Simulation summary

We ran SOGGA11 on Sn8AuAgNi4 in #12 (remark: doubtful: it includes the strain energy of another functional's geometry) and found that its excess enthalpy over a mechanical mixture of R-3m Ni2AuSn4 and R-3m Ni2AgSn4 is 2.008 meV atom⁻¹.